Relaxed structures from a DFT study of Te on Si's site at the triple Shockley stacking fault (5,3) on (0001) in SiC (P63mc); 4H polytype

They can include metastable forms, forms that only their symmetry keeps from distorting, and reference structures, such as a clean host or a free molecule. Many lattices were held, and may come from another functional. Learned potentials proposed many of the starting structures, and made any amorphous part.

A periodic cell with the fault and a point defect at one site (144 C, 143 Si and 1 Te atoms), relaxed in r2SCAN:
288
Lattice="9.2277 -5.3276 0 0 10.6552 0 -1.538 -0.8879 30.1988" pbc="T T T"
Si 4.614 -2.664 0.009
Si 7.69 -2.664 0.009
Si 0 -0.001 0.009
Si 3.076 0 0.009
Si 6.152 -0.001 0.009
Si 1.538 2.663 0.009
Si 4.614 2.663 0.009
Si 7.69 2.663 0.009
Si 0 5.327 0.009
Si 3.076 5.327 0.009
Si 6.152 5.327 0.009
Si 1.538 7.991 0.009
C 4.614 -2.664 1.9
C 7.69 -2.664 1.899
C 0 0 1.9
C 3.076 0 1.9
C 6.152 0 1.9
C 1.538 2.663 1.9
C 4.614 2.663 1.9
C 7.69 2.663 1.9
C 0 5.327 1.9
C 3.076 5.327 1.9
C 6.152 5.327 1.9
C 1.538 7.991 1.899
Si 6.152 -3.552 2.525
Si 1.538 -0.888 2.525
Si 4.614 -0.888 2.525
Si 7.69 -0.889 2.525
Si 0 1.775 2.525
Si 3.076 1.775 2.525
Si 6.152 1.775 2.525
Si 1.538 4.439 2.525
Si 4.614 4.439 2.525
Si 7.69 4.439 2.525
Si 0 7.103 2.525
Si 3.076 7.103 2.525
C 6.152 -3.552 4.409
C 1.538 -0.888 4.409
C 4.614 -0.888 4.409
C 7.69 -0.888 4.409
C 0 1.775 4.409
C 3.076 1.776 4.409
C 6.152 1.775 4.41
C 1.538 4.439 4.409
C 4.613 4.439 4.41
C 7.69 4.439 4.409
C 0 7.103 4.409
C 3.076 7.104 4.409
Si 7.689 -4.44 5.041
Si 3.076 -1.775 5.041
Si 6.152 -1.776 5.041
Si 1.538 0.888 5.042
Si 4.613 0.888 5.042
Si 7.69 0.887 5.041
Si 0 3.551 5.04
Si 3.076 3.551 5.042
Si 6.151 3.551 5.041
Si 1.538 6.215 5.041
Si 4.614 6.215 5.041
Si 0 8.879 5.041
C 7.689 -4.441 6.932
C 3.075 -1.775 6.931
C 6.152 -1.777 6.932
C 1.538 0.888 6.933
C 4.612 0.888 6.933
C 7.69 0.887 6.932
C 0.001 3.55 6.93
C 3.076 3.55 6.933
C 6.15 3.55 6.931
C 1.538 6.215 6.932
C 4.614 6.215 6.932
C -0.001 8.878 6.932
Si 6.152 -3.552 7.559
Si 1.537 -0.888 7.557
Si 4.614 -0.887 7.557
Si 7.691 -0.89 7.555
Si 0 1.775 7.556
Si 3.075 1.775 7.562
Si 6.151 1.774 7.557
Si 1.539 4.439 7.557
Si 4.613 4.439 7.557
Si 7.687 4.438 7.555
Si 0 7.103 7.559
Si 3.076 7.105 7.555
C 6.152 -3.552 9.446
C 1.535 -0.887 9.442
C 4.616 -0.887 9.442
C 7.695 -0.891 9.439
C 0 1.772 9.442
C 6.152 1.773 9.442
C 1.54 4.441 9.442
C 4.611 4.441 9.442
C 7.684 4.436 9.439
C 0 7.103 9.446
C 3.076 7.11 9.439
C 3.075 1.775 9.452
Si 4.614 -2.66 10.071
Si 7.693 -2.665 10.07
Si -0.008 -0.005 10.062
Si 3.076 -0.007 10.071
Si 6.16 -0.005 10.062
Si 1.532 2.667 10.071
Si 4.619 2.667 10.071
Si 7.686 2.662 10.07
Si 0.003 5.325 10.07
Si 3.076 5.336 10.062
Si 6.149 5.325 10.07
Si 1.539 7.995 10.07
C -0.014 -0.009 11.943
C 6.167 -0.009 11.943
C 3.076 5.345 11.943
C 4.617 -2.66 11.959
C 7.693 -2.668 11.959
C 3.076 -0.015 11.964
C 1.525 2.671 11.964
C 4.627 2.671 11.963
C 7.688 2.66 11.959
C 0.005 5.328 11.959
C 6.148 5.327 11.959
C 1.536 7.995 11.959
Si 7.682 -4.442 12.581
Si 3.077 -1.782 12.583
Si 6.159 -1.782 12.581
Si 1.527 0.881 12.558
Si 4.625 0.882 12.559
Si 7.699 0.885 12.581
Si -0.004 3.555 12.583
Si 3.076 3.564 12.559
Si 6.157 3.554 12.584
Si 1.536 6.224 12.581
Si 4.617 6.224 12.581
Si -0.006 8.873 12.581
C 7.655 -4.451 14.471
C 3.077 -1.766 14.484
C 6.18 -1.802 14.471
C 1.306 0.754 14.464
C 4.848 0.752 14.465
C 7.727 0.878 14.471
C 0.009 3.547 14.484
C 6.143 3.546 14.484
C 3.075 3.823 14.465
C 1.53 6.253 14.471
C 4.624 6.253 14.471
C -0.027 8.854 14.471
Te 3.077 1.776 14.773
Si 6.154 -3.552 15.098
Si 1.495 -0.957 15.129
Si 4.659 -0.958 15.129
Si 7.692 -0.889 15.106
Si -0.082 1.773 15.128
Si 6.235 1.772 15.129
Si 7.688 4.438 15.106
Si 1.5 4.514 15.128
Si 4.652 4.514 15.129
Si 0.001 7.104 15.098
Si 3.076 7.106 15.106
C 6.153 -3.551 16.994
C 1.535 -0.897 17.002
C 4.618 -0.897 17.002
C 7.69 -0.887 16.995
C -0.009 1.777 17.002
C 3.077 1.777 17.02
C 6.163 1.778 17.002
C 1.533 4.449 17.002
C 4.621 4.449 17.002
C 7.691 4.44 16.995
C 0.001 7.104 16.994
C 3.077 7.104 16.995
Si 4.614 -2.671 17.635
Si 7.685 -2.659 17.635
Si -0.001 -0.001 17.627
Si 3.077 -0.015 17.624
Si 6.155 -0.001 17.626
Si 1.525 2.672 17.624
Si 4.628 2.672 17.624
Si 7.697 2.668 17.635
Si -0.006 5.331 17.635
Si 3.077 5.331 17.626
Si 6.16 5.331 17.635
Si 1.539 7.984 17.635
C 4.615 -2.666 19.524
C 7.688 -2.662 19.524
C 0.001 0 19.519
C 3.077 -0.001 19.516
C 6.152 0.001 19.52
C 1.537 2.665 19.516
C 4.616 2.665 19.516
C 7.693 2.666 19.524
C -0.001 5.33 19.524
C 3.077 5.328 19.519
C 6.155 5.33 19.525
C 1.539 7.989 19.524
Si 1.538 -0.889 20.145
Si 4.615 -0.888 20.145
Si 7.689 -0.886 20.148
Si 0 1.776 20.145
Si 3.077 1.776 20.139
Si 6.153 1.776 20.145
Si 1.538 4.441 20.145
Si 4.615 4.441 20.145
Si 7.692 4.441 20.148
Si 3.077 7.102 20.148
Si 6.153 -3.551 20.15
Si 0.001 7.104 20.15
C 6.152 -3.552 22.034
C 1.538 -0.888 22.031
C 4.614 -0.888 22.031
C 7.689 -0.887 22.033
C 0 1.776 22.03
C 3.076 1.776 22.027
C 6.152 1.776 22.031
C 1.538 4.439 22.03
C 4.614 4.439 22.031
C 7.691 4.44 22.033
C 0 7.103 22.034
C 3.076 7.102 22.033
Si 7.691 -4.439 22.659
Si 3.076 -1.776 22.658
Si 6.152 -1.776 22.659
Si 1.539 0.888 22.656
Si 4.613 0.888 22.656
Si 7.689 0.888 22.659
Si 0 3.552 22.658
Si 3.076 3.551 22.656
Si 6.152 3.552 22.658
Si 1.538 6.215 22.659
Si 4.614 6.215 22.659
Si 0 8.88 22.659
C 7.69 -4.44 24.544
C 3.076 -1.776 24.543
C 6.152 -1.776 24.544
C 1.538 0.888 24.542
C 4.614 0.888 24.542
C 7.69 0.888 24.544
C 0 3.552 24.543
C 3.076 3.551 24.542
C 6.152 3.551 24.543
C 1.538 6.215 24.544
C 4.614 6.215 24.544
C 0 8.879 24.544
Si 4.614 -2.664 25.175
Si 7.69 -2.664 25.175
Si 0.001 0 25.175
Si 3.076 0 25.174
Si 6.152 0 25.175
Si 1.538 2.663 25.175
Si 4.614 2.663 25.175
Si 7.69 2.664 25.175
Si 0 5.327 25.175
Si 3.076 5.327 25.175
Si 6.152 5.327 25.175
Si 1.538 7.991 25.175
C 4.614 -2.664 27.066
C 7.69 -2.664 27.066
C 0 0 27.066
C 3.076 0 27.066
C 6.152 0 27.066
C 1.538 2.663 27.066
C 4.614 2.663 27.066
C 7.69 2.664 27.066
C 0 5.327 27.066
C 3.076 5.327 27.066
C 6.152 5.327 27.066
C 1.538 7.991 27.066
Si 7.69 -4.44 27.691
Si 3.076 -1.776 27.691
Si 6.152 -1.776 27.691
Si 1.538 0.888 27.691
Si 4.614 0.887 27.691
Si 7.69 0.887 27.691
Si 0 3.551 27.691
Si 3.076 3.551 27.691
Si 6.152 3.551 27.691
Si 1.538 6.215 27.691
Si 4.614 6.215 27.691
Si 0 8.879 27.691
C 7.69 -4.44 29.576
C 3.076 -1.776 29.576
C 6.152 -1.776 29.576
C 1.538 0.887 29.576
C 4.614 0.887 29.576
C 7.69 0.887 29.576
C 0.001 3.551 29.576
C 3.076 3.551 29.576
C 6.152 3.551 29.576
C 1.538 6.215 29.576
C 4.614 6.215 29.576
C 0 8.879 29.576

A periodic cell with the fault and a point defect at one site (144 C, 143 Si and 1 Te atoms), relaxed in r2SCAN:
288
Lattice="9.2277 -5.3276 0 0 10.6552 0 -1.538 -0.8879 30.1988" pbc="T T T"
Si 4.615 -2.663 0.012
Si 7.69 -2.663 0.012
Si 0 0 0.011
Si 3.077 0.001 0.011
Si 6.153 0.001 0.011
Si 1.539 2.664 0.011
Si 4.614 2.664 0.011
Si 7.69 2.664 0.012
Si 0.001 5.328 0.012
Si 3.077 5.328 0.011
Si 6.152 5.328 0.012
Si 1.539 7.992 0.012
C 4.618 -2.661 1.901
C 7.694 -2.662 1.901
C 0.004 0.002 1.901
C 3.08 0.002 1.901
C 6.156 0.002 1.901
C 1.542 2.666 1.901
C 4.618 2.666 1.901
C 7.694 2.666 1.901
C 0.005 5.33 1.902
C 3.081 5.33 1.901
C 6.156 5.33 1.901
C 1.542 7.994 1.902
Si 6.157 -3.549 2.524
Si 1.542 -0.885 2.524
Si 4.619 -0.885 2.524
Si 7.695 -0.885 2.524
Si 0.005 1.778 2.524
Si 3.081 1.778 2.524
Si 6.157 1.778 2.524
Si 1.543 4.442 2.524
Si 4.619 4.442 2.524
Si 7.695 4.442 2.525
Si 0.005 7.106 2.524
Si 3.081 7.106 2.524
C 6.159 -3.549 4.408
C 1.544 -0.884 4.407
C 4.621 -0.884 4.407
C 7.697 -0.885 4.408
C 0.007 1.778 4.407
C 3.083 1.779 4.408
C 6.159 1.779 4.408
C 1.545 4.443 4.407
C 4.621 4.443 4.408
C 7.697 4.443 4.408
C 0.007 7.107 4.408
C 3.083 7.107 4.408
Si 7.696 -4.436 5.039
Si 3.083 -1.771 5.036
Si 6.159 -1.773 5.038
Si 1.545 0.891 5.038
Si 4.621 0.892 5.038
Si 7.697 0.891 5.039
Si 0.008 3.554 5.036
Si 3.084 3.555 5.038
Si 6.16 3.556 5.038
Si 1.545 6.219 5.038
Si 4.621 6.219 5.039
Si 0.007 8.883 5.039
C 7.697 -4.437 6.929
C 3.084 -1.769 6.924
C 6.161 -1.772 6.928
C 1.546 0.891 6.928
C 4.623 0.892 6.928
C 7.699 0.891 6.929
C 0.011 3.554 6.924
C 3.085 3.556 6.928
C 6.161 3.556 6.928
C 1.546 6.22 6.928
C 4.622 6.22 6.929
C 0.007 8.883 6.929
Si 4.623 -0.884 7.55
Si 7.703 -0.887 7.547
Si 1.547 4.444 7.55
Si 3.084 7.113 7.547
Si 6.16 -3.548 7.554
Si 1.545 -0.884 7.551
Si 0.008 1.779 7.551
Si 3.085 1.78 7.55
Si 6.161 1.781 7.551
Si 4.624 4.444 7.551
Si 7.698 4.444 7.555
Si 0.009 7.107 7.554
C 6.161 -3.547 9.44
C 1.544 -0.884 9.436
C 4.626 -0.882 9.435
C 7.709 -0.89 9.428
C 0.008 1.778 9.436
C 3.085 1.78 9.435
C 6.163 1.78 9.436
C 1.55 4.446 9.435
C 4.624 4.445 9.436
C 7.699 4.444 9.443
C 0.009 7.107 9.44
C 3.084 7.12 9.428
Si 6.178 -0.001 10.045
Si 3.089 5.349 10.045
Si 4.624 -2.656 10.065
Si 7.701 -2.662 10.065
Si 0.01 0.005 10.067
Si 3.081 0.002 10.055
Si 1.544 2.666 10.055
Si 4.624 2.668 10.058
Si 7.7 2.666 10.069
Si 0.012 5.331 10.065
Si 6.16 5.333 10.068
Si 1.546 7.998 10.065
C 3.082 -0.001 11.942
C 6.193 -0.007 11.918
C 1.541 2.669 11.942
C 3.091 5.366 11.918
C 4.625 -2.653 11.954
C 7.702 -2.664 11.955
C 0.012 0.006 11.958
C 4.616 2.664 11.955
C 7.699 2.668 11.956
C 0.016 5.331 11.954
C 6.161 5.333 11.956
C 1.544 8.001 11.955
Si 4.648 0.851 12.504
Si 3.062 3.598 12.503
Si 7.7 -4.439 12.587
Si 3.086 -1.773 12.583
Si 6.167 -1.774 12.58
Si 1.553 0.896 12.567
Si 7.708 0.892 12.579
Si 0.009 3.558 12.583
Si 6.163 3.557 12.579
Si 1.548 6.227 12.58
Si 4.627 6.228 12.579
Si 0.006 8.886 12.587
C 4.784 0.707 14.342
C 3.005 3.789 14.342
C 7.7 -4.446 14.478
C 3.075 -1.783 14.475
C 6.183 -1.806 14.475
C 1.523 0.879 14.471
C 7.712 0.889 14.474
C -0.006 3.554 14.475
C 6.152 3.552 14.461
C 4.626 6.233 14.474
C 1.528 6.257 14.475
C 0.001 8.89 14.478
Si 6.169 -3.562 15.105
Si 4.638 -0.973 15.091
Si 1.543 -0.902 15.117
Si 7.689 -0.889 15.107
Si -0.009 1.787 15.117
Si 6.174 1.778 15.106
Si 7.691 4.44 15.099
Si 1.477 4.502 15.091
Si 4.628 4.457 15.106
Si 0 7.122 15.105
Si 3.075 7.103 15.107
Te 3.334 1.924 15.203
C 6.14 -3.56 16.995
C 1.522 -0.902 17.004
C 4.597 -0.895 16.991
C 7.677 -0.896 16.997
C -0.021 1.769 17.004
C 6.14 1.755 17.001
C 1.524 4.428 16.991
C 4.59 4.44 17.001
C 7.674 4.43 16.995
C -0.013 7.097 16.995
C 3.063 7.096 16.997
C 2.997 1.73 17.259
Si 4.602 -2.679 17.631
Si 7.669 -2.671 17.629
Si -0.015 -0.009 17.635
Si 6.141 -0.012 17.635
Si 7.677 2.652 17.632
Si -0.019 5.325 17.631
Si 3.061 5.324 17.635
Si 6.135 5.322 17.632
Si 1.522 7.977 17.629
Si 3.046 -0.064 17.694
Si 1.468 2.669 17.694
Si 4.618 2.666 17.652
C 4.602 -2.675 19.525
C 7.673 -2.672 19.525
C -0.012 -0.007 19.53
C 6.135 -0.01 19.53
C 4.608 2.661 19.545
C 7.676 2.657 19.525
C -0.016 5.323 19.525
C 3.059 5.318 19.53
C 6.139 5.319 19.525
C 1.523 7.981 19.525
C 3.066 -0.031 19.567
C 1.506 2.671 19.567
Si 6.138 -3.562 20.151
Si 1.52 -0.904 20.167
Si 4.607 -0.906 20.17
Si 7.675 -0.896 20.152
Si -0.023 1.768 20.167
Si 3.062 1.768 20.158
Si 6.141 1.768 20.159
Si 1.519 4.443 20.17
Si 4.602 4.434 20.158
Si 7.676 4.432 20.153
Si -0.015 7.097 20.151
Si 3.062 7.095 20.152
C 6.141 -3.559 22.039
C 1.524 -0.897 22.048
C 7.68 -0.895 22.039
C -0.015 1.768 22.048
C 3.065 1.77 22.044
C 6.143 1.768 22.043
C 4.603 4.436 22.043
C 7.678 4.433 22.04
C -0.012 7.098 22.039
C 3.065 7.099 22.039
C 4.608 -0.898 22.05
C 1.526 4.44 22.05
Si 7.677 -4.447 22.669
Si 3.066 -1.782 22.669
Si 6.144 -1.784 22.67
Si 1.526 0.881 22.669
Si 4.605 0.881 22.669
Si 7.68 0.881 22.667
Si -0.011 3.547 22.669
Si 3.066 3.547 22.669
Si 6.141 3.546 22.666
Si 1.527 6.214 22.67
Si 4.603 6.211 22.667
Si -0.013 8.872 22.669
C 7.68 -4.445 24.553
C 3.068 -1.78 24.553
C 6.146 -1.781 24.554
C 1.53 0.884 24.554
C 4.607 0.884 24.553
C 7.683 0.883 24.552
C -0.008 3.548 24.553
C 3.068 3.548 24.553
C 6.144 3.548 24.552
C 1.53 6.214 24.554
C 4.606 6.213 24.552
C -0.009 8.874 24.553
Si 4.607 -2.667 25.183
Si 7.683 -2.668 25.184
Si -0.008 -0.004 25.183
Si 3.069 -0.004 25.183
Si 6.145 -0.004 25.182
Si 1.531 2.66 25.183
Si 4.607 2.66 25.183
Si 7.682 2.659 25.183
Si -0.007 5.324 25.183
Si 3.068 5.325 25.182
Si 6.144 5.324 25.183
Si 1.53 7.989 25.184
C 4.61 -2.666 27.073
C 7.686 -2.666 27.074
C -0.004 -0.002 27.073
C 3.072 -0.002 27.073
C 6.148 -0.002 27.073
C 1.534 2.662 27.073
C 4.61 2.662 27.073
C 7.686 2.662 27.073
C -0.004 5.326 27.073
C 3.072 5.326 27.073
C 6.147 5.326 27.073
C 1.534 7.99 27.073
Si 7.686 -4.442 27.696
Si 3.073 -1.777 27.696
Si 6.149 -1.778 27.696
Si 1.535 0.886 27.696
Si 4.611 0.886 27.696
Si 7.686 0.886 27.696
Si -0.003 3.55 27.696
Si 3.073 3.55 27.696
Si 6.148 3.55 27.696
Si 1.535 6.214 27.696
Si 4.611 6.214 27.696
Si -0.004 8.878 27.696
C 7.69 -4.44 29.58
C 3.076 -1.776 29.58
C 6.152 -1.776 29.58
C 1.538 0.888 29.58
C 4.614 0.888 29.58
C 7.69 0.888 29.58
C 0 3.552 29.58
C 3.076 3.552 29.58
C 6.152 3.552 29.58
C 1.538 6.216 29.58
C 4.614 6.216 29.58
C 0 8.879 29.58

A periodic cell with the fault and a point defect at one site (144 C, 143 Si and 1 Te atoms), relaxed in r2SCAN:
288
Lattice="9.2277 -5.3276 0 0 10.6552 0 -1.538 -0.8879 30.1988" pbc="T T T"
Si 4.615 -2.663 0.009
Si 7.69 -2.663 0.009
Si 0.001 0.001 0.009
Si 3.077 0.001 0.009
Si 6.153 0.001 0.009
Si 1.539 2.665 0.009
Si 4.615 2.665 0.009
Si 7.691 2.665 0.009
Si 0.001 5.328 0.009
Si 3.077 5.328 0.009
Si 6.153 5.328 0.009
Si 1.539 7.992 0.01
C 4.618 -2.661 1.899
C 7.693 -2.661 1.899
C 0.004 0.002 1.899
C 3.08 0.002 1.899
C 6.156 0.002 1.899
C 1.542 2.666 1.899
C 4.618 2.666 1.899
C 7.694 2.666 1.899
C 0.004 5.33 1.899
C 3.08 5.33 1.899
C 6.156 5.33 1.899
C 1.542 7.994 1.899
Si 6.156 -3.549 2.524
Si 1.542 -0.885 2.524
Si 4.618 -0.885 2.524
Si 7.694 -0.885 2.524
Si 0.004 1.778 2.524
Si 3.08 1.778 2.524
Si 6.156 1.778 2.524
Si 1.542 4.442 2.524
Si 4.618 4.442 2.524
Si 7.694 4.442 2.524
Si 0.004 7.106 2.524
Si 3.08 7.106 2.524
C 6.158 -3.548 4.407
C 1.543 -0.884 4.407
C 4.62 -0.884 4.407
C 7.696 -0.884 4.407
C 0.006 1.78 4.407
C 3.082 1.78 4.407
C 6.158 1.78 4.407
C 1.544 4.444 4.407
C 4.619 4.444 4.407
C 7.696 4.444 4.408
C 0.006 7.108 4.407
C 3.082 7.108 4.407
Si 7.696 -4.435 5.04
Si 3.082 -1.771 5.039
Si 6.158 -1.772 5.04
Si 1.544 0.892 5.039
Si 4.62 0.892 5.039
Si 7.696 0.892 5.04
Si 0.007 3.556 5.039
Si 3.082 3.556 5.039
Si 6.158 3.556 5.039
Si 1.544 6.22 5.04
Si 4.62 6.22 5.04
Si 0.006 8.883 5.04
C 7.697 -4.435 6.93
C 3.083 -1.769 6.928
C 6.159 -1.771 6.93
C 1.545 0.893 6.93
C 4.621 0.893 6.929
C 7.698 0.893 6.929
C 0.008 3.556 6.928
C 3.083 3.557 6.929
C 6.158 3.556 6.928
C 1.545 6.221 6.93
C 4.621 6.222 6.929
C 0.007 8.884 6.93
Si 6.159 -3.546 7.556
Si 1.545 -0.883 7.554
Si 4.621 -0.883 7.553
Si 7.699 -0.884 7.553
Si 0.007 1.781 7.554
Si 3.083 1.781 7.553
Si 6.16 1.781 7.553
Si 1.545 4.445 7.554
Si 4.621 4.446 7.553
Si 7.695 4.444 7.554
Si 0.007 7.108 7.556
Si 3.083 7.111 7.553
C 6.159 -3.546 9.442
C 1.543 -0.882 9.441
C 4.622 -0.882 9.439
C 7.702 -0.885 9.436
C 0.007 1.78 9.441
C 3.083 1.781 9.441
C 6.16 1.78 9.438
C 1.546 4.446 9.439
C 4.62 4.447 9.438
C 7.692 4.442 9.438
C 0.007 7.109 9.442
C 3.083 7.115 9.436
Si 4.621 -2.657 10.067
Si 7.697 -2.66 10.067
Si -0.001 0.001 10.057
Si 3.083 0.003 10.059
Si 6.166 0.001 10.054
Si 1.543 2.67 10.059
Si 4.624 2.671 10.056
Si 7.696 2.668 10.067
Si 0.009 5.333 10.067
Si 3.083 5.342 10.054
Si 6.157 5.333 10.067
Si 1.544 7.998 10.067
C -0.012 -0.005 11.945
C 6.174 -0.005 11.94
C 3.082 5.351 11.94
C 4.62 -2.655 11.956
C 7.697 -2.662 11.956
C 3.081 0.004 11.958
C 1.542 2.669 11.959
C 4.623 2.67 11.954
C 7.693 2.665 11.956
C 0.01 5.331 11.956
C 6.153 5.332 11.956
C 1.542 7.999 11.956
Si 1.519 0.878 12.52
Si 4.642 0.882 12.515
Si 3.083 3.581 12.515
Si 7.685 -4.436 12.578
Si 3.079 -1.777 12.579
Si 6.161 -1.777 12.576
Si 7.702 0.891 12.577
Si -0.001 3.558 12.579
Si 6.161 3.559 12.578
Si 1.54 6.226 12.576
Si 4.621 6.227 12.577
Si -0.001 8.876 12.578
C 1.389 0.804 14.427
C 4.759 0.818 14.416
C 3.086 3.715 14.417
C 7.668 -4.444 14.471
C 3.076 -1.77 14.474
C 6.168 -1.783 14.469
C 7.711 0.881 14.47
C 0.004 3.551 14.474
C 6.153 3.554 14.472
C 1.538 6.236 14.469
C 4.617 6.239 14.47
C -0.016 8.866 14.471
Si 6.149 -3.549 15.099
Si 1.513 -0.954 15.113
Si 4.635 -0.948 15.11
Si 7.69 -0.886 15.102
Si -0.072 1.79 15.113
Te 3.07 1.774 15.079
Si 6.221 1.793 15.108
Si 7.69 4.441 15.103
Si 1.494 4.49 15.11
Si 4.662 4.493 15.109
Si 0 7.102 15.099
Si 3.076 7.105 15.102
C 6.144 -3.554 16.991
C 1.527 -0.894 16.996
C 4.608 -0.89 16.993
C 7.683 -0.891 16.993
C -0.012 1.772 16.996
C 6.146 1.772 16.992
C 1.532 4.438 16.994
C 4.606 4.438 16.992
C 7.682 4.437 16.993
C -0.007 7.1 16.991
C 3.069 7.101 16.993
C 3.063 1.77 17.143
Si 4.607 -2.674 17.626
Si 7.672 -2.664 17.629
Si -0.014 -0.006 17.628
Si 6.148 -0.006 17.627
Si 7.689 2.663 17.626
Si -0.014 5.329 17.626
Si 3.068 5.329 17.627
Si 6.15 5.329 17.626
Si 1.528 7.979 17.628
Si 3.066 -0.056 17.664
Si 1.483 2.685 17.664
Si 4.648 2.685 17.662
C 4.601 -2.671 19.52
C 7.675 -2.67 19.521
C -0.013 -0.006 19.522
C 3.063 -0.015 19.538
C 6.138 -0.006 19.52
C 1.518 2.661 19.538
C 4.605 2.66 19.536
C 7.677 2.657 19.519
C -0.014 5.322 19.52
C 3.063 5.32 19.52
C 6.139 5.322 19.519
C 1.524 7.984 19.521
Si 6.139 -3.558 20.147
Si 7.678 -0.894 20.147
Si 7.677 4.433 20.147
Si -0.013 7.097 20.147
Si 3.064 7.098 20.147
Si 1.52 -0.899 20.155
Si 4.607 -0.899 20.154
Si -0.02 1.768 20.155
Si 3.062 1.769 20.155
Si 6.146 1.767 20.154
Si 1.524 4.441 20.154
Si 4.602 4.44 20.154
C 6.142 -3.557 22.033
C 1.527 -0.894 22.037
C 4.606 -0.894 22.036
C 7.681 -0.893 22.033
C -0.011 1.77 22.037
C 3.066 1.771 22.036
C 6.144 1.77 22.036
C 1.529 4.437 22.036
C 4.604 4.436 22.036
C 7.68 4.435 22.033
C -0.01 7.099 22.033
C 3.067 7.099 22.033
Si 7.679 -4.445 22.662
Si 3.067 -1.781 22.662
Si 6.144 -1.781 22.662
Si 1.527 0.882 22.663
Si 4.606 0.883 22.662
Si 7.682 0.883 22.662
Si -0.009 3.548 22.662
Si 3.067 3.549 22.662
Si 6.143 3.547 22.662
Si 1.529 6.213 22.662
Si 4.605 6.212 22.662
Si -0.011 8.874 22.662
C 7.683 -4.443 24.546
C 3.07 -1.779 24.546
C 6.146 -1.78 24.546
C 1.532 0.885 24.546
C 4.608 0.885 24.546
C 7.684 0.884 24.546
C -0.006 3.549 24.546
C 3.07 3.549 24.546
C 6.146 3.548 24.545
C 1.532 6.213 24.546
C 4.608 6.213 24.546
C -0.007 8.876 24.546
Si 4.608 -2.667 25.178
Si 7.684 -2.667 25.178
Si -0.006 -0.003 25.178
Si 3.07 -0.003 25.177
Si 6.147 -0.003 25.177
Si 1.532 2.661 25.177
Si 4.608 2.661 25.177
Si 7.684 2.661 25.178
Si -0.005 5.325 25.178
Si 3.07 5.325 25.177
Si 6.146 5.325 25.178
Si 1.532 7.989 25.178
C 4.611 -2.665 27.067
C 7.687 -2.665 27.067
C -0.003 -0.001 27.067
C 3.073 -0.001 27.067
C 6.149 -0.001 27.067
C 1.535 2.663 27.067
C 4.611 2.663 27.067
C 7.687 2.663 27.067
C -0.002 5.326 27.067
C 3.073 5.327 27.067
C 6.149 5.326 27.067
C 1.535 7.991 27.067
Si 7.688 -4.441 27.693
Si 3.074 -1.777 27.693
Si 6.15 -1.777 27.692
Si 1.536 0.887 27.692
Si 4.612 0.887 27.692
Si 7.688 0.887 27.693
Si -0.002 3.551 27.692
Si 3.074 3.551 27.692
Si 6.15 3.551 27.693
Si 1.536 6.215 27.693
Si 4.612 6.215 27.693
Si -0.002 8.878 27.693
C 7.69 -4.439 29.576
C 3.076 -1.775 29.576
C 6.152 -1.775 29.576
C 1.538 0.888 29.576
C 4.614 0.888 29.576
C 7.69 0.888 29.576
C 0 3.552 29.576
C 3.076 3.552 29.576
C 6.152 3.552 29.576
C 1.538 6.216 29.576
C 4.614 6.216 29.576
C 0 8.88 29.576
